First-principles data

* Zr5TiN6 (space group C2/m, No. 12), Cu in dilute solid solution: r2SCAN meta-GGA E_sol(Cu) 0.92 eV, enthalpy of solution of Cu at saturation 0.92 eV, volume change per Cu solute atom 2.2 Å^3, change in heat of solution ΔH_sol on going from the elemental reference to saturation 0.00 eV
* NdRh3B2 (space group P6/mmm, No. 191): r²SCAN+rVV10 (remark: 4f levels left out) calculated E_gap 0.00 eV